First-principles data

* the reaction CH3CH2CH2CH2* → CH3CH2CHCH2* + H* on Ru(10-15): rev-vdW-DF2 (remark: not checked against measurements) reaction energy at infinite separation of the adsorbed species -0.64 eV
* Mo(110) + 8.0 F nm⁻² (terrace), etch step *MoF4 + *F → MoF5(g) (the Mo is an adatom, and takes F from the terrace), in-plane supercell area: 1.12 nm2: rev-vdW-DF2//r²SCAN+rVV10 (remark: not checked against measurements; its electronic state is in doubt; the open-shell product is less sure) ΔE to the separated products 3.79 eV